freestanding ZrO2 membrane with (112) faces and 8 cation layers, derived from the tetragonal P42/nmc polymorph, indexed on a 3.6 × 3.6 × 5.2 Å cell, with 2 × (O replaced by 2 F) on each face per 37 Å² cell | r2SCAN on r2SCAN+rVV10 geometries (remark: not checked against measurements; the bare film is only metastable; it may have no barrier to the lower form; only metastable) | energy change from the bare film (per O replaced by 2 F, taking up HF and giving off H2O, negative if favorable): -2.669 eV